Crystal & Case & Functional & Remark & Harmonic wavenumber [cm-1] \\
\hline
α-cristobalite SiO2(101) with 4.9 single silanols per nm² & band of the bend of CH bonded to two C (mixed with the C-C stretch of CH bonded to two C; the highest in wavenumber of 8 such; one mode per cell) at the reacting site after the step O-H* + SiPh(OMe)3 → O-SiPh(OMe)2* + MeOH, 1.6 nm² cell & r²SCAN+rVV10 & such values missed their lab check in r2SCAN+rVV10; the product may have lower forms & 1458 \\